First-principles data

Compound & Case & Functional & Remark & Apparent activation barrier, referenced to the gas-phase reactant [eV] \\
\hline
the reaction SiH3N(CH3)2* → N(CH3)2* + SiH3* on Si-terminated IrSi(011) (axes b < a < c) precovered with 3.8 N(CH3)2 per nm² & 1.57 nm² cell & rev-vdW-DF2 & this method missed its lab check on clean surfaces' barriers; the layer rearranges into a higher form than its reference, and a lower one may exist; any barrier to entering the layer is left out; only an estimate, as no saddle converged & -0.23 \\